DFT results

Ni(iPr-dad)2 adsorbed on Al/Ni-terminated NiAl(110) precovered with 21.9 Ni per nm² (1.64 nm² cell, iPr-dad: 1,4-diisopropyl-1,4-diazabutadiene) was studied in rev-vdW-DF2, where its shortest adsorbate-to-substrate N–Ni bond distance equals 1.92 Å, its shortest adsorbate-to-substrate C–Ni bond distance equals 2.00 Å, its shortest adsorbate-to-substrate H–Ni bond distance equals 1.81 Å, its longest C–C bond in the adsorbed species equals 1.53 Å, its maximum Ni–N bond distance in the adsorbate equals 2.04 Å and its maximum C–N bond distance in the adsorbate equals 1.52 Å.